Al5CoRh2W2 (space group P1) (Cm atomic arrangement) was studied in r2SCAN+rVV10 (remark: doubtful: it includes the strain energy of another functional's geometry), where its relative energy E_rel (reference: C2/m ordering) equals 2.736 meV per atom.